Computed values

According to r2SCAN meta-GGA, TmIn (space group Pm-3m) has a ħω_p of 4.66 eV, a Fermi velocity vF (rms) of 6.52 ×10⁵ m/s and an electrical resistivity times electron MFP of 16.3 ×10⁻¹⁶ Ω m².
According to r2SCAN meta-GGA, Sr2Au4In3Al (space group P-4m2) has a ħω_p of 5.00 eV, a Fermi velocity vF (rms) of 7.43 ×10⁵ m/s, an electrical resistivity times electron MFP of 15.1 ×10⁻¹⁶ Ω m², an ωp,min of 3.54 eV, an ωp,max of 5.58 eV and a resistivity × MFP along the best axis of 11.8 ×10⁻¹⁶ Ω m².
At the r2SCAN meta-GGA level, In5Sb (space group P-62m) shows a ħω_p of 7.92 eV, a Fermi velocity vF (rms) of 11.3 ×10⁵ m/s, an electrical resistivity times electron MFP of 9.18 ×10⁻¹⁶ Ω m², an ωp,min of 7.91 eV, an ωp,max of 7.92 eV and a resistivity × MFP along the best axis of 9.05 ×10⁻¹⁶ Ω m².
At the r2SCAN meta-GGA level, CaCu2In5 (space group Immm) shows a ħω_p of 5.08 eV, a Fermi velocity vF (rms) of 9.21 ×10⁵ m/s, an electrical resistivity times electron MFP of 18.3 ×10⁻¹⁶ Ω m², an ωp,min of 4.41 eV, an ωp,max of 5.98 eV and a resistivity × MFP along the best axis of 13.6 ×10⁻¹⁶ Ω m².